DFT results

| formula | space group | system | theory | ionization potential (IP) [eV] |
|---|---|---|---|---|
| K2HgO2 (100) surface | I4/mmm | 5.8 Å film | HSE06@PBE | 4.32 |